{"compound": "zinc-blende AlAs", "space_group": "F-43m", "system": "Ta on Al's site", "method": "DD-RSH-CAM", "remark": "spin-orbit coupling matters here, and is left out; less sure for a partly filled d or f shell", "charge-state transition level (2+/+) referenced to the VBM [eV]": 0.47, "charge-state transition level (2+/+) under the CBM [eV]": 1.76, "charge-state transition level (+/0) referenced to the VBM [eV]": 1.03, "donor ionization energy (+/0) [eV]": 1.20}
{"compound": "an adatom of Mo on free-standing monolayer 2H-MoTe2", "method": "dielectric-dependent range-separated hybrid r2SCAN", "remark": "the same atoms are lower as another defect; such values missed their lab check", "charge-state transition level (+/0) referenced to the VBM [eV]": 0.93, "donor ionization energy (+/0) [eV]": 0.98, "ε(+1/0) vs. vacuum [eV]": -4.47}
{"compound": "elemental silicon", "system": "substitutional Ga dopant complexed with the C interstitial, in its lowest form at each charge", "method": "r²SCAN", "acceptor ionization energy (0/-) [eV]": 0.53, "d(E_T − E_V)/dp, 0/-1 level [meV/GPa]": -7, "linear pressure coefficient of E_CBM − ε(0/-1) [meV/GPa]": -11}
{"compound": "an extra Ga atom in amorphous SiO2 of ordinary density, built by bond switching", "system": "mean over cells' lowest sites", "method": "r²SCAN", "remark": "not checked against measurements; the glass is a bond-switching model", "charge-state transition level (3+/2+) referenced to the VBM [eV]": 0.13, "charge-state transition level (2+/+) referenced to the VBM [eV]": 0.19, "charge-state transition level (+/0) referenced to the VBM [eV]": 4.74}
{"compound": "zinc monoxide", "system": "substitutional Rh impurity at the Zn site", "method": "r2SCAN with HSE06 band edges", "remark": "less sure for a partly filled d or f shell; the host's gap may be too narrow", "charge-state transition level (2+/+) referenced to the VBM [eV]": 1.11, "charge-state transition level (2+/+) under the CBM [eV]": 1.43, "charge-state transition level (+/0) referenced to the VBM [eV]": 1.41, "donor ionization energy (+/0) [eV]": 1.13}
{"compound": "an adatom of Ni on free-standing monolayer phosphorene", "method": "rev-vdW-DF2", "remark": "the same atoms are lower as another defect; such values missed their lab check", "acceptor ionization energy (0/-) [eV]": 1.43, "charge-state transition level (0/-) under the CBM [eV]": -0.65, "ε(0/-1) vs. vacuum [eV]": -3.72}
{"compound": "zinc monoselenide", "system": "substitutional Sn impurity at the Se site", "method": "G₀W₀@r2SCAN + r2SCAN relaxation energies", "remark": "may be too deep; the host's gap may be too narrow; not converged with the cell's size; not checked against measurements", "charge-state transition level (2+/+) referenced to the VBM [eV]": 0.55}
{"compound": "molybdenite (moly disulfide)", "space_group": "P63/mmc", "system": "substitutional Sc impurity at the Mo site", "method": "G₀W₀@r2SCAN + r2SCAN+rVV10 relaxation energies", "remark": "less sure for a partly filled d or f shell; a doubtful quasiparticle; not converged with the cell's size; not checked against measurements", "acceptor ionization energy (0/-) [eV]": 0.18}
{"compound": "indium gallium zinc oxide", "space_group": "P2/m", "system": "Zn-on-Ga antisite, with its cations ordered, in its lowest form at each charge", "method": "HSEsol", "remark": "not checked against measurements", "acceptor ionization energy (0/-) [eV]": 0.56, "d(E_T − E_V)/dp, 0/-1 level [meV/GPa]": -7, "linear pressure coefficient of E_CBM − ε(0/-1) [meV/GPa]": 30}
{"compound": "ordered Hf0.5Zr0.5O2", "space_group": "P21", "system": "substitutional Au impurity at the Zr site, an ordered alloy", "method": "DD-RSH-CAM", "remark": "spin-orbit coupling matters here, and is left out; less sure for a partly filled d or f shell", "charge-state transition level (+/0) referenced to the VBM [eV]": 1.74, "donor ionization energy (+/0) [eV]": 5.00, "acceptor ionization energy (0/-) [eV]": 2.12, "charge-state transition level (0/-) under the CBM [eV]": 4.62, "charge-state transition level (-/2-) referenced to the VBM [eV]": 3.33, "charge-state transition level (-/2-) under the CBM [eV]": 3.41}
{"compound": "an extra Ge atom in organosilicate glass (SiCOH) with two methyl groups to three Si", "system": "mean over cells' lowest sites", "method": "r2SCAN+rVV10 on r2SCAN geometries", "remark": "not checked against measurements; the glass is a bond-switching model", "charge-state transition level (2+/+) referenced to the VBM [eV]": 1.70, "charge-state transition level (+/0) referenced to the VBM [eV]": 1.75}
{"compound": "substitutional defect Ga_Se in an unsupported 2H-MoSe2 sheet one monolayer thick", "method": "dielectric-dependent range-separated hybrid r2SCAN", "remark": "such values missed their lab check", "charge-state transition level (+/0) referenced to the VBM [eV]": 0.58, "donor ionization energy (+/0) [eV]": 1.85, "ε(+1/0) vs. vacuum [eV]": -5.40, "acceptor ionization energy (0/-) [eV]": 1.43, "charge-state transition level (0/-) under the CBM [eV]": 1.00, "ε(0/-1) vs. vacuum [eV]": -4.55}